DFT results

## Mg4ZnO5 (space group I4/mmm, No. 139)
DFT (PBEsol) results
heat of formation: -2.5 eV per atom

## BaIBr (space group Pnma, No. 62)
rev-vdW-DF2 results
remark: doubtful: it includes the strain energy of another functional's geometry
heat of formation: -2.4 eV per atom

## HfTeHBr (space group R3m, No. 160)
r2SCAN+D3(BJ) results
heat of formation: -1.1 eV per atom

## Sc4S3 (space group R-3m, No. 166)
DFT-LDA results
remark: doubtful: it includes the strain energy of another functional's geometry
heat of formation: -1.8 eV per atom